amorphous InGaZnO4 quenched at 270 K/ps, nearest metal to an H on metal at interstitial H (charge -1); r2SCAN (remark: such values missed their lab check; a learned potential made the glass; some sites include a lasting rearrangement of the glass; most sites probably have a lower form); ⁷¹Ga nuclear quadrupole coupling constant C_Q (mean absolute value, 12 sites with Ga in that position): 18.5 MHz; absolute ⁷¹Ga C_Q (lowest of 12 sites where that metal is Ga): 6.3 MHz; largest magnitude of the ⁷¹Ga quadrupole coupling constant C_Q over 12 sites where the metal is Ga: 35.7 MHz; 1σ scatter in the magnitude of C_Q(⁷¹Ga) over 12 sites occupied by Ga: 10.3 MHz; size of the quadrupole coupling C_Q of ⁷¹Ga (mean over the 5 sites where it's bonded to 3 O and 1 H): 25.9 MHz; size of the quadrupole coupling C_Q of ⁷¹Ga (mean over the 7 sites where it's bonded to 4 O and 1 H): 13.3 MHz